DFT results

formula & system & functional & remark & result \\
\hline
Mg(0001) on Sb2O3(100) (valentinite structure) & - & r²SCAN+rVV10 with HSE06 band edges & - & electron barrier 0.58 eV \\
Zr(10-10)/Ca2GeO4(100) interface & - & r²SCAN+rVV10 with HSE06 band edges & this method failed a lab check: a barrier's change between two metals on one substrate & electron barrier 0.70 eV; hole barrier 4.76 eV \\
selenium replacing germanium or silicon at the interface of NiSi0.5Ge0.5(10-1) on Si0.5Ge0.5(111) & 1.88·10¹⁴ at./cm² & HSE & an idealized interface; the same calculation in r2SCAN failed its lab check & electron barrier 0.39 eV; hole barrier 0.53 eV \\
I4/mmm NbGa3(101) on Pnma GeSe(100) & - & r²SCAN+rVV10 with HSE06 band edges & this method failed a lab check: a barrier's change between two metals on one substrate & electron barrier 0.61 eV; hole barrier 0.73 eV \\
Sn(100)–BP(110) interface & - & r²SCAN+rVV10 with HSE06 band edges & - & electron barrier 1.31 eV \\
NbAs2(001)/orthorhombic SrZrO3(001) interface & - & r²SCAN+rVV10 with HSE06 band edges & this method failed a lab check: a barrier's change between two metals on one substrate & electron barrier 0.95 eV; hole barrier 4.35 eV \\
Pt in place of Co at the interface of CoSi2(111) on Si(111), type A & 1.95×10¹⁴ per cm² & HSE & another sort of site lies lower; an idealized interface; the same calculation in r2SCAN failed its lab check & electron barrier 0.33 eV; hole barrier 0.83 eV \\
LaRh(010)/AgCuS(010) interface & - & r²SCAN+rVV10 with HSE06 band edges & this method failed a lab check: a barrier's change between two metals on one substrate & electron barrier 0.48 eV; hole barrier 0.65 eV \\